Computed values

At the r2SCAN level, θ-CuAl₂ with Ta substituted on Al sites at the (101)[010] symmetric tilt grain boundary (substitutional at an Al site 1.6 Å from the GB plane, one solute per 0.92 nm²) (remark: not checked against measurements; a lower structure of the clean boundary exists) shows an E_seg relative to a substitutional site in bulk CuAl₂ (negative if bound) of -0.14 eV.